Computed values

## TiSiO4 (space group P21, monoclinic)
rSCAN results
E_f: -3.1 eV per atom

## MnFe5Se6 (space group P-3m1, trigonal)
PBE results
density of electronic states g(E) within roughly 0.4 eV on either side of the Fermi level: 1.025 states/eV per atom
spin polarization near the Fermi level: -1.54 %
max. atomic spin moment ms: 2.752 μ_B

## demicheleite-(Cl) (BiSCl), under uniaxial strain of -4.5% in the [010] direction
r²SCAN+rVV10 results
average electron effective mass: 0.64 m0

## ordered BaZr0.5Ti0.5O3 (space group P4/mmm, tetragonal), under biaxial strain of -1.5% in the (110) plane
r²SCAN results
remark: doubtful: the result may have an error that comes from the set-up or the analysis
average electron effective mass: 0.69 m0

## MgSn5O6 (space group Pm, monoclinic)
MACE-MPA-0+D3(BJ) (machine-learned potential) results
minimum optical phonon frequency ω_min at the Γ point (imaginary modes negative): -30.91 cm^-1

## Dy8CoGa3 (space group P63mc)
PBE results
E_f: -0.4 eV per atom

## WGeSiO6 (space group P2)
rev-vdW-DF2 results
lattice parameter along the a axis: 5.386 Å
length of lattice vector b: 4.997 Å
lattice constant c: 5.812 Å
crystal density: 4.161 g/cc
average distance from each atom to its closest neighbor: 1.694 Å
conventional-cell β: 103.8 deg

## ordered Hf0.5Zr0.5N (space group C2/m, monoclinic), R-3m site ordering
PBE results
remark: doubtful: it includes the strain energy of another functional's geometry
total-energy difference E − E(ordered C2): -7.879 meV/atom

## InAgO (space group Cmme)
PBEsol results
crystal density: 7.363 g/cc
average distance from each atom to its closest neighbor: 2.151 Å
lattice parameter along the a axis: 6.763 Å
length of lattice vector b: 8.676 Å
lattice constant c: 3.669 Å
mean distance between the silver site and the 2 closest atoms: 2.103 Å

## bcc Fe (space group Im-3m, cubic), under uniaxial strain of -1.2% in the [001] direction
PBEsol results
magnetization M: 2.1 μ_B/atom
expt.: unstrained Fe (Im-3m): saturation moment per atom 2.22 μB (ground state)

## GdZnTl (space group P63/mmc, hexagonal), under biaxial strain of +1.6% in the (0001) plane
PBEsol results
mean atomic volume: 23 Å³ per atom

## Ba2SrTi3O9 (space group P-3m1, trigonal), under uniaxial strain of -2% in the [11-20] direction
PBE results
mean atomic volume: 13 Å³ per atom

## AuBr, 2D sheet
revPBE+D3(BJ) results
EA: 3.3 eV

## SnGe2S3 (space group Cm)
optB86b-vdW results
remark: doubtful: the gap is so narrow that the bands may be inverted
average electron effective mass: 0.29 m0

## Cs3ZnBr5 (space group I4/mcm, tetragonal)
HSE06@PBE results
calculated energy gap: 4.9 eV

## Ru2IrNi (space group P3m1, trigonal)
PBE results
density of electronic states g(E) within roughly 0.2 eV on either side of the Fermi level: 1.046 states/eV per atom
avg. Fermi velocity vF: 3.860 10⁵ m/s
direction-averaged Drude plasma frequency: 6.563 eV
intraband plasma frequency ωp (E ∥ ab): 6.816 eV
ωp ∥ c: 6.025 eV
direction-averaged ρλ: 6.095 10⁻¹⁶ Ω m²